formula	system	functional	remark	Ga 1s XPS binding energy shift (initial-state approximation) referenced to the mean of all Ga sites in the defect-free film [eV]	Ga 1s binding energy shift in the initial-state approximation, relative to the same atom without the defect [eV]
low-density amorphous InGaZnO$_4$ (5.24 g/cm³)	Ga atom (bonded to 4 O; 3.50 Å from the defect) at an O vacancy with one H 3.9 Å away (charge -1; as H on metal; the missing O was bonded to 2 In and 1 Ga; the metals nearest to the vacant site are In at 1.6 Å, In at 2.0 Å, In at 2.9 Å, In at 3.5 Å and Ga at 3.5 Å)	DFT (r2SCAN)	not checked against measurements; a learned potential made the glass; metals trap two of the electrons, and in HSE06 such forms are almost never as stable as charge +1; without the cell's charged background, about 0.2 eV higher per unit of positive charge; with the core hole its sign may differ	0.12	-0.23
amorphous indium gallium oxide with an atomic In:Ga ratio of 1:2	Ga atom (bonded to 4 O; 3.86 Å from the defect) at interstitial H (charge -1; as a hydroxyl; nearest metals Ga at 2.5 Å, In at 2.7 Å, Ga at 2.8 Å, Ga at 3.0 Å and In at 3.1 Å)	DFT (r2SCAN)	not checked against measurements; a learned potential made the glass; metals trap two of the electrons, and in HSE06 such forms are almost never as stable as charge +1; without the cell's charged background, about 0.2 eV higher per unit of positive charge; with the core hole its sign may differ	0.46	-0.10
amorphous indium gallium oxide with an atomic In:Ga ratio of 1:1	Ga atom (with a share of the trapped electrons; neighbours O at 1.89, 1.92 and 1.94 Å; nearest metal In at 2.60 Å; 1.66 Å from the defect) at an O vacancy with one H 2.1 Å away (charge -1; as H on metal; the missing O was bonded to 3 Ga; the metals nearest to the vacant site are Ga at 1.7 Å, In at 1.7 Å, Ga at 2.7 Å, Ga at 3.3 Å and Ga at 3.4 Å)	DFT (r2SCAN)	not checked against measurements; a learned potential made the glass; metals trap two of the electrons, and in HSE06 such forms are almost never as stable as charge +1; includes a lasting rearrangement of the glass; without the cell's charged background, about 0.2 eV higher per unit of positive charge; with the core hole its sign may differ	0.37	-0.09
amorphous In-Ga-Zn oxide (In:Ga:Zn = 2:3:1)	Ga atom (neighbours O at 1.82, 1.89 and 1.91 Å; H at 1.57 Å; nearest metal In at 2.96 Å; 1.57 Å from the defect) at an O vacancy holding one H (charge -1; as H on metal; the missing O was bonded to 2 In, 1 Ga and 1 Zn; nearest metals In at 2.1 Å, Zn at 2.1 Å, Ga at 2.3 Å, In at 2.9 Å and Ga at 3.4 Å)	DFT (r2SCAN)	not checked against measurements; a learned potential made the glass; it may ionize in a larger cell; metals trap two of the electrons, and in HSE06 such forms are almost never as stable as charge +1; without the cell's charged background, about 0.2 eV higher per unit of positive charge; with the core hole its sign may differ	-0.21	0.29
amorphous gallium zinc oxide with an atomic Ga:Zn ratio of 5:1	Ga atom (bonded to 4 O; to 5 O without the defect; 3.76 Å from the defect) at an O vacancy holding two H (charge 0; as two H on metals; the missing O was bonded to 3 Ga; nearest metals Ga at 1.7 Å, Ga at 1.9 Å, Ga at 2.0 Å, Ga at 3.2 Å and Zn at 3.2 Å)	DFT (r2SCAN)	not checked against measurements; a learned potential made the glass; includes a lasting rearrangement of the glass; with the core hole its sign may differ	0.19	0.06
amorphous indium gallium oxide with an atomic In:Ga ratio of 1:5	Ga atom (bonded to 5 O; 3.45 Å from the defect) at an O vacancy holding one H (charge +1; as H on metal; the missing O was bonded to 1 In and 2 Ga; nearest metals Ga at 2.0 Å, In at 2.1 Å, Ga at 3.0 Å, Ga at 3.1 Å and Ga at 3.6 Å)	DFT (r2SCAN)	not checked against measurements; a learned potential made the glass; without the cell's charged background, about 0.2 eV higher per unit of positive charge; with the core hole its sign may differ	-0.09	0.01
amorphous Ga2O3	Ga atom (bonded to 6 O; 3.46 Å from the defect) at an O vacancy holding one H (charge -1; as H on metal; the missing O was bonded to 3 Ga; nearest metals Ga at 1.5 Å, Ga at 1.7 Å, Ga at 2.0 Å, Ga at 3.1 Å and Ga at 3.3 Å)	DFT (r2SCAN)	not checked against measurements; a learned potential made the glass; metals trap two of the electrons; without the cell's charged background, about 0.2 eV higher per unit of positive charge; with the core hole its sign may differ	-0.72	-0.17
amorphous gallium zinc oxide with an atomic Ga:Zn ratio of 2:1	Ga atom (bonded to 4 O; 3.80 Å from the defect) at an O vacancy holding two H (charge +2; as one H on metal and a hydroxyl; the missing O was bonded to 2 Ga and 1 Zn; nearest metals Zn at 1.7 Å, Ga at 1.8 Å, Ga at 3.1 Å, Ga at 3.3 Å and Ga at 3.3 Å)	DFT (r2SCAN)	not checked against measurements; a learned potential made the glass; includes a lasting rearrangement of the glass; without the cell's charged background, about 0.2 eV higher per unit of positive charge; with the core hole its sign may differ	0.63	0.09
amorphous 1:4:1 indium-gallium-zinc oxide	Ga atom (neighbours O at 1.80, 1.83, 1.88 and 1.96 Å; nearest metal Ga at 3.09 Å; 3.34 Å from the defect) at an O vacancy (charge +2; the missing O was bonded to 3 Ga; nearest metals Ga at 2.4 Å, Ga at 2.8 Å, Ga at 2.9 Å, Ga at 3.2 Å and Ga at 3.3 Å)	DFT (r2SCAN)	not checked against measurements; a learned potential made the glass; includes a lasting rearrangement of the glass; without the cell's charged background, about 0.2 eV higher per unit of positive charge; with the core hole its sign may differ	0.26	0.38